* pristine (-111) facet of m-HfO2, one impact of a neutral 5 eV Cl atom, normal incidence, impact line 0.80 Å from an O atom 1.2 Å below the top and 1.59 Å from a Hf atom 1.2 Å below the top, slab at 0 K: r2SCAN molecular dynamics (remark: one trajectory, not a mean) greatest depth of the Cl (below the host's highest atom, negative above it) -0.16 Å, closest approach of the projectile to any Hf atom 2.08 Å, closest approach of the projectile to any O atom 2.05 Å